Calculated properties

With SevenNet-l3i5 (machine-learned potential), we obtain for pyrochlore iridate Ir2O7Y2 a bulk modulus B_0 of 191 GPa.
With r2SCAN+D3(BJ)-ATM, we obtain for a germanium atom occupying a gallium lattice site (Ge_Ga) (site 4 of 7) in AlGa7P2Sb6 (space group #8) (site fraction 1/21) (remark: doubtful: the moment doesn't fit the electron count, so bands are partly filled on this k-mesh) a net spin magnetization integrated over the cell of 0.814 Bohr magnetons and a largest local spin magnetic moment μ_spin of 0.105 Bohr magnetons.
Calculations on the (100) surface of FMnO3Sr2 (space group #129) (9.5 Å thick film) with HSE12s (remark: not the ground state; doubtful) yield a calculated VBM–CBM gap of 1.62 eV.
With LDA, we obtain for a titanium atom occupying a vanadium lattice site (Ti_V) (site 3 of 3) in C7Hf2Ta2V3 (space group #160) (doped with 16.7% titanium) a D(E) averaged from about 0.4 eV below to about 0.4 eV above E_F of 0.359 states/eV per atom.